DFT results

| formula | space group | case | functional | result |
|---|---|---|---|---|
| Ir6Zr2B | #225 | (111) surface plane, thickness t = 13.9 Å | r2SCAN meta-GGA | nearest-neighbor distance averaged over all atoms 2.243 angstrom; slab thickness between the outermost nuclei 11.65 angstrom; shortest nearest-neighbor distance 2.056 angstrom |
| SnGe2SiSe8 | #81 | Te_Se center (next to 1 Ge and 1 Si), 1/16 substitution | B3PW91 | computed max. energy gap near E_F 2.769 eV; computed highest occupied to lowest unoccupied eigenvalue gap 2.769 eV |